First-principles data

[r²SCAN+rVV10] AlN:Y (33.3 cat%), layered hexagonal structure with the layers fixed flat, epitaxial constraint: wurtzite-phase (0001), biaxial strain +3%, single quasirandom configuration, Al32Y16N48 (remark: not checked against measurements): lattice constant a = 3.446 Å, lattice constant c = 4.676 Å
[LDA] zinc-blende AlN co-doped with 2.08% Ti on the cation sublattice and 2.08% C on the anion sublattice, fully relaxed Al47TiCN47 supercell, one special quasi-random structure (remark: not checked against measurements): lattice constant a = 4.350 Å
[LDA] Al0.67Sc0.33N in the sodium chloride structure with Ti occupying 8.33% of the cation positions and C occupying 8.33% of the anion positions, fully relaxed Al28Sc16Ti4C4N44 supercell, one special quasi-random structure (remark: not checked against measurements): lattice constant a = 4.203 Å
[PBEsol] wurtzite GaN alloyed with Li and Zr at 8.33% and 16.7% of the cation sites, respectively, fully relaxed Ga36Zr8Li4N48 supercell, one special quasi-random structure (remark: not checked against measurements): lattice constant a = 3.268 Å, lattice constant c = 5.183 Å
[r²SCAN] layered hexagonal (held flat) GaN with Be on 25% of the cation sites and Si on 25% of the cation sites, stress-free, one quasi-random Ga24Be12Si12N48 cell (remark: not checked against measurements): lattice constant a = 3.107 Å, lattice constant c = 4.798 Å
[LDA] rock-salt MgO with 1 Ga and 1 Li on Mg sites in a 16-formula-unit supercell, most favorable arrangement found, cell and ions relaxed, space group I4/mmm, referred to pseudo-cubic axes a ≤ b ≤ c (remark: not checked against measurements): lattice constant a = 4.153 Å, lattice constant b = 4.153 Å, lattice constant c = 4.157 Å, volume per formula unit = 17.92 Å³
[r²SCAN] zinc blende polymorph of Zn0.67Mg0.33O with an anion-site Se fraction of 2.08%, fully relaxed Zn32Mg16O47Se supercell, one special quasi-random structure (remark: not checked against measurements): lattice constant a = 4.575 Å
[PBEsol] RP-phase Sr4Ti3O10 with 2 Pb_Sr per 2 f.u., most stable ordering found, fully relaxed to zero stress, space group P1, a ≤ b in the undistorted Ruddlesden-Popper cell (remark: not checked against measurements): lattice constant a = 3.882 Å, lattice constant b = 3.910 Å, lattice constant c = 28.239 Å, volume per formula unit = 214.24 Å³, mean bond angle at the anions that join octahedra = 171.4 degrees, largest deviation of a cell angle from 90° = 1.4 degrees
[r²SCAN+rVV10] rock salt Al0.67Sc0.33N with P on 2.08% of the anion sites, fully relaxed Al32Sc16PN47 supercell, one special quasi-random structure (remark: not checked against measurements): lattice constant a = 4.238 Å
[LDA] lithium and zirconium co-doped zinc blende GaN, 12.5 at.% Li and 25 at.% Zr on the cation sublattice, fully relaxed Ga30Zr12Li6N48 supercell, one special quasi-random structure (remark: not checked against measurements): lattice constant a = 4.586 Å
[r²SCAN] silicon-doped, cation-deficient Zn0.67Mg0.33O, hexagonal BN-like polymorph with planarity enforced, 4.17% dopant and 4.17% compensating vacancies on cation sites, fully relaxed Zn28Mg16Si2O48 supercell, one special quasi-random structure (remark: not checked against measurements): lattice constant a = 3.430 Å, lattice constant c = 4.327 Å
[r²SCAN+rVV10] beryllium and germanium co-doped zinc blende GaN, 25 at.% Be and 25 at.% Ge on the cation sublattice, fully relaxed Ga24Be12Ge12N48 supercell, one special quasi-random structure (remark: not checked against measurements): lattice constant a = 4.350 Å